Computed values

[r²SCAN molecular dynamics] reconstructed NH₂- and NH-terminated amorphous Si₃N₄ surface with 3.4 HCl/nm² added, recoil ejection of SiCl(NH2) from the surface, single trajectory, recoil energy 17.62 eV, whole SiCl(NH₂) group kicked along the outward surface normal, 2 Si–N bonds to the surface, group's Si atom 1.89 Å below the topmost atom, 1.16 nm² cell, 0 K (remark: a learned potential made the glass): kinetic energy of SiCl(NH₂) along the surface normal at t = 92.47 fs = 3.22 eV, kinetic energy of SiCl(NH₂) along the surface normal at t = 110.47 fs = 3.16 eV, kinetic energy of SiCl(NH₂) along the surface normal at t = 127.6 fs = 3.13 eV
[GGA-PBEsol] wurtzite AlN with Mg on 8.33% of the cation sites and V on 4.17% of the cation sites, stress-free, one quasi-random Al42Mg4V2N48 cell, uniform polarization reversal through the layered hexagonal structure (remark: the same calculation in r2SCAN+rVV10 missed its lab check; real films switch at far lower fields): forward intrinsic coercive field (maximum-slope estimate from the switching path) = 21.9 MV/cm, intrinsic switching field from the maximum slope of the energy path, backward = 22.0 MV/cm